{"compound": "P42/ncm AuI(001) on I-42d CuInSe2(110)", "method": "r2SCAN+rVV10", "work of separation [J m-2]": 0.191, "shortest nearest-neighbour distance across the interface [angstrom]": 3.46, "interfacial dipole energy [eV]": -0.0972}
{"compound": "SrₓCa₁₋ₓTiO₃ (x = 0.5)/Ba₀.₅Pb₀.₅Zr₀.₂₅Ti₀.₇₅O₃ heterostructure, pseudomorphic on GdScO₃(001)", "method": "a dielectric-dependent hybrid with spin–orbit coupling", "remark": "this method failed a lab check: barrier for electrons", "conduction band lineup (Ba₀.₅Pb₀.₅Zr₀.₂₅Ti₀.₇₅O₃ measured from Sr₀.₅Ca₀.₅TiO₃) [eV]": -0.305}
{"compound": "P63/mmc Re(10-10) on P212121 BaGeO3(001), fit 2", "method": "r2SCAN+rVV10", "remark": "this method failed a lab check: work of separation", "work of separation [J m-2]": 1.52}
{"compound": "Ru (0001)/CaMoO₄ (001) interface", "method": "r2SCAN+rVV10", "remark": "this method failed a lab check: a work of adhesion's change between two substrates", "work of separation [J m-2]": 1.13, "work of adhesion (capped at twice the metal surface energy) [J m-2]": 1.13, "equilibrium wetting angle θ_eq [deg]": 131}
{"compound": "LaP (100)/PtGeSe (010) interface", "method": "r2SCAN+rVV10", "work of separation [J m-2]": 0.864, "shortest nearest-neighbour distance across the interface [angstrom]": 3.01, "interfacial dipole energy [eV]": -1.19}
{"compound": "SmRh (100)/PdS₂ (001) interface", "method": "r2SCAN+rVV10", "shortest nearest-neighbour distance across the interface [angstrom]": 2.25, "interfacial dipole energy [eV]": -0.722}
{"compound": "monolayer PtSe2 on Hf(10-10)", "method": "r2SCAN+rVV10 with HSE06 band edges", "remark": "the sheet didn't stay whole; this method failed a lab check: a barrier's change between two contacts, against spectra", "E_c − E_F at the interface [eV]": 1.68, "E_F − E_v at the interface [eV]": 0.0621}
{"compound": "amorphous SiO2/HfO2 with an oxide layer of 75% Sr and 25% U", "method": "DFT-r2SCAN", "remark": "a learned potential made the glass", "change in threshold voltage [V]": -0.722, "increase in stack thickness [angstrom]": 2.86, "energy relative to the crystalline oxide, normalised per cation [eV]": -0.920}
{"compound": "Hf₃Al on a-Al₂O₃", "method": "DFT-r2SCAN", "remark": "a learned potential made the glass", "work function Φ of the detached electrode [eV]": 3.61, "work of separation W_sep without relaxation [J m-2]": 3.04}
{"compound": "Pm-3m BaSnO3(110) on Fd-3m MgAl2O4(110), fit 2", "method": "r2SCAN+rVV10", "work of separation [J m-2]": 2.96, "shortest nearest-neighbour distance across the interface [angstrom]": 1.86, "interfacial dipole energy [eV]": 0.00839}
{"compound": "NbZr on amorphous SiO2", "method": "r2SCAN with HSE06 band edges", "remark": "a learned potential made the glass; doubtful", "E_F − E_v at the interface [eV]": 5.43}
{"compound": "Pm-3m ErMg(100) on Fm-3m TiN(100)", "method": "r2SCAN+rVV10", "work of separation [J m-2]": 1.96, "shortest nearest-neighbour distance across the interface [angstrom]": 2.30, "contact potential difference [eV]": 0.278}
{"compound": "Zn (0001)/AgGaSe₂ (101) Schottky contact", "method": "r2SCAN+rVV10 with HSE06 band edges", "remark": "this method failed a lab check: a barrier's change between two metals on one substrate", "E_c − E_F at the interface [eV]": 0.255, "E_F − E_v at the interface [eV]": 1.13}
{"compound": "Pnnm InS(100) on F-43m AlP(110)", "method": "r2SCAN+rVV10", "work of separation [J m-2]": 0.749, "shortest nearest-neighbour distance across the interface [angstrom]": 2.25, "interfacial dipole energy [eV]": 0.0847}
{"compound": "P-3m1 Tm2O2S(0001) on P41212 SiO2(101)", "method": "r2SCAN+rVV10 with HSE06 band edges", "remark": "4f levels left out", "valence band lineup (Tm₂O₂S measured from SiO₂) [eV]": 3.09, "conduction band lineup (Tm₂O₂S measured from SiO₂) [eV]": -0.334}
{"compound": "CaO₂ (001)/InP (110) stack", "method": "r2SCAN+rVV10 with HSE06 band edges", "valence band lineup (CaO₂ measured from InP) [eV]": -1.54, "conduction band lineup (CaO₂ measured from InP) [eV]": 2.19}
{"compound": "P-6m2 WC(10-10) on C2/c Y2SiO5(10-1)", "method": "r2SCAN+rVV10 with HSE06 band edges", "remark": "this method failed a lab check: a barrier's change between two metals on one substrate", "E_c − E_F at the interface [eV]": 3.30, "E_F − E_v at the interface [eV]": 3.26}
{"compound": "R-3c Al2O3(0001) on P63mc CdS(0001)A", "method": "r2SCAN+rVV10 with HSE06 band edges", "valence band lineup (Al₂O₃ measured from CdS) [eV]": -1.53, "conduction band lineup (Al₂O₃ measured from CdS) [eV]": 4.47}
{"compound": "K (110)/W₂C (111) interface", "method": "r2SCAN+rVV10", "work of separation [J m-2]": 1.25, "work of adhesion (capped at twice the metal surface energy) [J m-2]": 0.265, "equilibrium wetting angle θ_eq [deg]": 0, "interfacial spacing d [angstrom]": 1.92}
{"compound": "BaO (100)/Ta₂O₅ (110) stack", "method": "r2SCAN+rVV10 with HSE06 band edges", "valence band lineup (BaO measured from Ta₂O₅) [eV]": 0.991, "conduction band lineup (BaO measured from Ta₂O₅) [eV]": -0.469}
{"compound": "Fm-3m PtIn2(111) on Fm-3m Pt(110)", "method": "r2SCAN+rVV10", "work of separation [J m-2]": 3.47, "shortest nearest-neighbour distance across the interface [angstrom]": 2.60, "contact potential difference [eV]": -1.16}
{"compound": "Cu₅Au", "space_group": "Cmmm", "system": "(151) surface plane", "method": "DFT-r2SCAN", "workfunction [eV]": 4.7}
{"compound": "Fm-3m Au(110) on P-43m Cu3TaSe4(110), fit 2", "method": "r2SCAN+rVV10", "shortest nearest-neighbour distance across the interface [angstrom]": 2.56, "interfacial dipole energy [eV]": 1.08}
{"compound": "ScPd₃ (100)/Na₃PaF₈ (001) Schottky contact", "method": "r2SCAN+rVV10 with HSE06 band edges", "remark": "this method failed a lab check: a barrier's change between two metals on one substrate", "E_c − E_F at the interface [eV]": 0.196, "E_F − E_v at the interface [eV]": 6.11}